Computed values

We ran rVV10 on phosphorus at the selenium position (site 4 of 4) in hexagonal VMo2NbSe8 [P-6m2, #187] (substitution level 1/24) and found that its largest spin moment on one atom is 0.936 μB.
We ran PET-OMat-S (machine-learned potential) on the (100) face of orthorhombic Ag2SnSTe2 [Cmc21, #36] (film thickness 13.2 Å) and found that its surface energy is 0.08 J/m2.
When monoclinic AuCu2NiSn2 [C2/m, #12] is calculated with r2SCAN+rVV10, the volume is 16.1 Å³/atom.
We ran optB88-vdW on hexagonal Sc3Pd2In3 [P-62m, #189] (remark: doubtful: it includes the strain energy of another functional's geometry) and found that its formation energy is -0.70 eV/atom.
We ran HSE06 on tetragonal Hf2Co2Au [P4/mbm, #127] and found that its computed band gap is 0.00 eV.
When In3Ga2Sb5 [I-4m2] is calculated with PBEsol, the elastic constant C44 is 29.90 GPa, the Poisson's ratio (Hill average) is 0.282, the Vickers hardness (empirical estimate) is 3.509 GPa, the longitudinal speed of sound in a polycrystal is 3.683 km/s, the transverse speed of sound in a polycrystal is 2.029 km/s and the elastic Debye temperature is 211.7 K.
When the (110) surface of Fe3Co3Ni [I4mm] (6.9 Å film) is calculated with PBEsol, the work function is 4.69 eV.
When tin at the germanium position (next to 2 Ge and 2 Si) in tetragonal ordered Si0.5Ge0.5 [P-4m2, #115] (substitution level 1/32) is calculated with HISS, the computed widest gap near the Fermi level is 1.157 eV and the computed gap between filled and empty levels is 1.157 eV. When Si0.5Ge0.5 (alloy, amorphous) is measured, the optical gap is 1.43 eV (film, hydrogenated a-Si,Ge:H, about 50 at.% Ge, magnetron sputtered, Tauc plot).
When trigonal CoAg [P-3m1, #164] is calculated with HSEsol, the density of states within about 0.4 eV of the Fermi level is 0.326 states/eV per atom, the spin polarisation near the Fermi level is -30.68 % and the largest spin moment on one atom is 2.244 μB.
When Cd substituting for Al (next to 11 Mo and 1 Nb) in NbMo11Al4 [Amm2] (1 in 8) is calculated with PBEsol, the substitution energy is 2.21 eV.
When the (100) face of tetragonal ZrPS [P4/nmm, #129] (film thickness 3.6 Å) is calculated with mBEEF, the work function is 4.87 eV.
We ran HSE12s on the (110) face of orthorhombic Fe5Pt2PdNi2 [Pmmm, #47] (film thickness 6.4 Å) (remark: doubtful: the cells may be in different spin or electronic states, so their differences needn't come from the stated change) and found that its magnetic moment is 1.98 μB/atom.
When tin at the magnesium position (6-fold site) in majindeite (Mg2Mo3O8) (substitution level 1/4) is calculated with r2SCAN (remark: doubtful: a label or description may not fit the structure that was computed), the lattice constant a is 5.763 Å, the lattice constant c is 10.45 Å, the mean distance from the doped site to its 6 nearest neighbours is 2.091 Å and the change in volume per atom is 1.439 %.
We ran r2SCAN on silver at the nickel position in tetragonal RhNi2Al3 [P4/mmm, #123] (substitution level 1/8) and found that its density of states within about 0.4 eV of the Fermi level is 0.374 states/eV per atom.
When the (110) face of monoclinic Sr2Pd2Zn3 [C2/m, #12] (film thickness 11.4 Å) is calculated with LDA, the density of states within about 0.2 eV of the Fermi level is 0.466 states/eV per atom.
We ran HSE06 on neutral niobium on the hafnium site (site 2 of 3) in monoclinic Hf3Ta4NbC8 [Cm, #8] (48-atom simulation cell, with respect to the elemental phases) (remark: doubtful: it includes the strain energy of another functional's geometry) and found that its formation energy is 0.85 eV.
When monoclinic ordered In0.25Ga0.25Al0.5N [C2/m, #12] is calculated with r2SCAN, the shortest distance between two atoms is 2.009 Å.
We ran HSEsol on the (001) face of orthorhombic MgScNi [Cmcm, #63] (film thickness 7.5 Å) and found that its work function is 3.66 eV.
We ran HSE06 on the (10-10) face of trigonal GdLa2O3 [P-3m1, #164] (film thickness 12.2 Å) and found that its density of states within about 0.2 eV of the Fermi level is 0.323 states/eV per atom and its spin polarisation near the Fermi level is -5.50 %.
When tetragonal Rh4Cu5 [I4/mmm, #139] is calculated with PBEsol+DMFT, the largest lasting moment of a d shell in the paramagnet is 0.202 μB, the largest instantaneous moment of a d shell is 1.235 μB and the mass enhancement of the quasiparticles is 1.242.
We ran r2SCAN on the (010) face of orthorhombic AgCoF4 [Cmmm, #65] (film thickness 14.5 Å) (remark: not the ground state) and found that its ionization potential is 7.25 eV.
When a neutral C vacancy (3-fold site) in CaC4O4 [I41/amd] (36-atom cell) is calculated with PBEsol, the net spin moment of the cell is 2 μB and the largest spin moment on one atom is 0.607 μB.
We ran HSE06 on the (100) face of tetragonal Rb2AgAuH6 [I4/mmm, #139] (film thickness 11.7 Å) and found that its computed band gap is 3.39 eV.
We ran BLYP on tantalum at the niobium position (site 1 of 2) in rhombohedral Nb2WMo4 [R3m, #160] (substitution level 1/8) and found that its density of states within about 0.4 eV of the Fermi level is 0.541 states/eV per atom.